Computed values

formula; symmetry; method; net magnetic moment [μB per atom]
Sc6PdGa3; P21/m; r2SCAN meta-GGA; 0.16
EuRuGa; P4/nmm; r2SCAN meta-GGA; 2.31
V3CrPt12; P4/mmm; r2SCAN meta-GGA; 0.43
Y2Cr2O7; C2/m; r²SCAN+U; 0.00
CeNiSn; P63/mmc; r2SCAN meta-GGA; 0.00
LiSrGdS3; C2/m; r2SCAN meta-GGA; 0.00
SrLa3Mn3CrO12; R3; r²SCAN+U; 0.40
KFe3Cl12; R3c; r²SCAN+U+rVV10; 0.81
La5MnPb3; Pbcm; r2SCAN meta-GGA; 0.23
GdNpSe4; Imm2; r²SCAN+rVV10; 0.00
VRh5Zn4; P4/mmm; r2SCAN meta-GGA; 0.08
CrNiAl12; Amm2; r2SCAN meta-GGA; 0.00